Q: What does HSE06 on r2SCAN+rVV10 geometries give for Ruddlesden-Popper Ba3Hf2O7 ((001) film at +2% biaxial strain, space group I4/mmm) (remark: not checked against measurements; functionals give different space groups)?
A: The calculated VBM–CBM gap is 5.00 eV.

Task: estimate the DFT (PBEsol) result for Mo_Al at the Σ5 (310)[001] STGB of CsCl-type RhAl (1 solute atom per 0.84 nm²) (remark: not checked against measurements).
Answer: lowest segregation energy, referenced to a substitutional site in bulk RhAl (negative values favour segregation) -1.40 eV

Q: What does RPBE give for the Ti-terminated rock-salt TiN(111) / C11b MoSi2(110) junction (listed from the bottom up, matched at 7:3 surface cells, strained by up to 0.6%, each crystal's close-packed rows turned from the last one's by 19°) (remark: the same calculation in r2SCAN missed its lab check; an idealized interface)?
A: The work of adhesion per unit area for MoSi2 atop TiN is 3.82 J/m2.

Q: What does r2SCAN + dilute-defect thermodynamics give for the Al(i) defect in Ni5Al3 (space group Cmmm, No. 65) (Al-Ni mixed dumbbell on the Ni site, approximately along ⟨100⟩, a < b) (remark: not checked against measurements)?
A: The apparent activation energy of defect formation at 300 °C in the perfectly stoichiometric compound is 4.55 eV, the Arrhenius formation energy at 300 °C in Al-rich material (0.2 at.% excess Al) is 4.28 eV and the Arrhenius formation energy at 300 °C in Ni-rich material (0.2 at.% excess Ni) is 4.82 eV.

Task: estimate the binary-encounter-Bethe (BEB) theory on Hartree-Fock orbitals with an ωB97M-V threshold result for gaseous ZnMePh (name: methyl(phenyl)zinc) (remark: not checked against measurements).
Answer: total ionisation cross section σ_ion for 70 eV electrons 18.4 Å², total ionisation cross section σ_ion for 100 eV electrons 18.0 Å², total ionisation cross section σ_ion for 200 eV electrons 14.5 Å², total ionisation cross section σ_ion for 500 eV electrons 8.78 Å² and total ionisation cross section σ_ion for 1000 eV electrons 5.44 Å²

Q: What does detailed balance with unit sticking on optB88-vdW//rev-vdW-DF2 give for adsorbed cyclo-CH2CH2CH2CH2CHCH on the (211) surface of iridium (remark: the same calculation in rev-vdW-DF2 missed its lab check on binding energies)?
A: The log10 k_des (s⁻¹) at 200 °C is -4.2, the log10 k_des (s⁻¹) at 300 °C is -0.4 and the log10 k_des (s⁻¹) at 400 °C is 2.1.

Task: estimate the DFT-LDA result for wurtzite-structure AlN with 25% of its cation sites occupied by In (relaxed lattice parameters and positions (zero stress), one Al36In12N48 SQS, no configurational averaging).
Answer: basal-plane static dielectric constant at fixed strain 9.05 and static dielectric tensor component ε_33 at fixed strain 10.47

Q: What does r2SCAN meta-GGA give for an In atom (bonded to 5 O; 2.90 Å from the defect) at interstitial H (charge -1; as a hydroxyl; nearest metals Ga at 2.4 Å, In at 2.7 Å, In at 2.9 Å, Zn at 2.9 Å and In at 3.1 Å) in amorphous In-Ga-Zn oxide (In:Ga:Zn = 2:1:1) (remark: not checked against measurements; a learned potential made the glass; the structure isn't a minimum in HSE06; it may ionize in a larger cell; metals trap two of the electrons, and in HSE06 such forms are almost never as stable as charge +1; includes a lasting rearrangement of the glass; without the cell's charged background, about 0.2 eV higher per unit of positive charge; with the core hole its sign may differ)?
A: The initial-state In 1s core-level shift (CLS) from the mean In binding energy in the defect-free film is 0.15 eV and the In 1s binding energy shift without final-state effects, relative to the same atom in the absence of the defect is -0.05 eV.

Q: What does scalar-relativistic ωB97M-V give for a free pair of neutral iron and strontium atoms (ΔE = E_pair − ΣE_atom, lowest electronic state identified) (remark: not checked against measurements)?
A: The interaction potential at an internuclear distance of 0.6 Å is 907.3 eV, the interaction potential at an internuclear distance of 0.7 Å is 530.3 eV, the interaction potential at an internuclear distance of 0.8 Å is 302.0 eV, the interaction potential at an internuclear distance of 0.9 Å is 175.6 eV, the interaction potential at an internuclear distance of 1 Å is 105.6 eV and the interaction potential at an internuclear distance of 1.1 Å is 65.17 eV.

Q: What does HSE06 ΔSCF on r2SCAN geometries give for an O atom (neighbours Zn at 1.94 Å (which has 4 O), Zn at 2.02 Å (4 O), Zn at 2.05 Å (4 O), In at 2.14 Å (6 O)) in amorphous In-Ga-Zn-O (In:Ga:Zn = 1:1:2) (defect-free quenched configuration #4) (remark: not checked against measurements; a learned potential made the glass)?
A: The ΔE_B(O 1s) with respect to the pristine-film O average is -0.35 eV.

Task: estimate the RPBE//rev-vdW-DF2 result for the reaction SiBr2Cl* → SiBr2* + Cl* on Si-terminated TaSi2(10-12) (remark: not checked against measurements).
Answer: reaction energy with each species adsorbed separately -0.14 eV

Task: estimate the HSE06 on r2SCAN geometries result for an O atom (bonded to 2 In, 1 Ga and 1 Zn at 1.86 to 2.30 Å) in amorphous InGaZnO4 (cooled at 270 K/ps) (defect-free, quenched sample 1) (remark: such values missed their lab check; a learned potential made the glass).
Answer: nuclear quadrupole coupling constant C_Q of ¹⁷O -2.13 MHz

Task: estimate the transition-state theory on CCSD(T)//PBE0-D3(BJ) result for the gas-phase reaction BH2I → BH + HI (remark: not checked against measurements; the saddle lies below the separated products).
Answer: log10[k∞(200 °C)/s⁻¹] -28.9, log10[k∞(300 °C)/s⁻¹] -21.3 and log10[k∞(400 °C)/s⁻¹] -15.8

Q: What does optB88-vdW//r2SCAN+rVV10 give for tricarbonyl(2,3-dimethylbutadiene)ruthenium adsorbed on a full inhibitor layer of butanal (bound by butanal → C4H7O* + ½ H2; 5.6 per nm²), less one molecule per cell, on clean TiN(100) (A = 1.78 nm² per cell) (remark: not checked against measurements; its electronic state is in doubt)?
A: The energy change on adsorption of the intact molecule (negative if bound) is -0.80 eV.

Task: estimate the B3LYP-D4/C-PCM with no outer waters result for Ga(H2O)6³⁺ (aq) (singlet with an octahedral ligand arrangement).
Answer: largest harmonic vibrational wave number ν̃ 3785 cm-1

Q: What does transition-state theory on r2SCAN+rVV10 give for the reaction SiMe3(NMe2) → C5H14NSi* + H* (by C-H scission; SiMe3(NMe2) = (dimethylamino)trimethylsilane) on clean Pt(111) (1.07 nm² supercell, gas pressure 10 Pa) (remark: this method missed its lab check on sticking probabilities; its electronic state is in doubt)?
A: The Arrhenius activation energy of the reaction from the adsorbed state at 250 °C is 0.42 eV, the log10 of the prefactor of the reaction from the adsorbed state in s⁻¹ at 250 °C is 11.7, the base-10 logarithm of the unimolecular rate constant from the adsorbed state in s⁻¹ at 250 °C is 7.6, the log10 of the backward rate constant (s⁻¹) at 250 °C is 4.3 and the log10 of the reactive sticking probability at 250 °C is 0.0.